Computed values

diffusion of the Si vacancy along the coincidence interface of Si-terminated CoSi2(111) with Si-terminated 3C-SiC(111), domain-matched at 9:13 surface unit cells, 13.9° twist, SiC carrying strains of 1.5% and 1.5% / RPBE (remark: the same calculation in r2SCAN missed its lab check; an idealized interface) / energy of the defect at the boundary minus that of the same defect in bulk CoSi2: -0.71 eV
reaction CNH2* → NH2* + C* on Si-terminated TiSi(210) (axes b < c < a) / harmonic transition-state theory on r²SCAN+rVV10//rev-vdW-DF2 (remark: the same calculation in rev-vdW-DF2 missed its lab check on barriers) / decadic logarithm of the forward rate coefficient in s⁻¹ at 200 °C: -5.2 / decadic logarithm of the forward rate coefficient in s⁻¹ at 300 °C: -1.9 / decadic logarithm of the forward rate coefficient in s⁻¹ at 400 °C: 0.4
hydroxylated α-Al2O3(0001), with 15.3 bridging OH per nm², surface O atom (bonded to 2 Al, and to Hf of the adsorbate; level with the adsorbate-free surface's top heavy atom) beside the adsorbed product of the step O-H* + Hf(OMe)4 → O-Hf(OMe)3* + MeOH, coverage 0.73 per nm² / PBEsol ΔSCF on r²SCAN+rVV10 geometries (remark: its lab check passed, but had no case like this; the product may have lower forms) / oxygen 1s ionisation energy referred to the adsorbate-free surface's vacuum level after calibration against a single measured line: 533.75 eV / O 1s relative binding energy (substrate line set to zero): -0.60 eV
surface decomposition of SiF3CH3* to SiF2CH3* + F* on the Si termination of Mo3Si(110) / r²SCAN+rVV10//rev-vdW-DF2 (remark: the same calculation in rev-vdW-DF2 missed its lab check) / ETS − EIS, with the adsorbed reactant as initial state: 0.96 eV / transition-state energy referenced to the vapor-phase reactant: 0.58 eV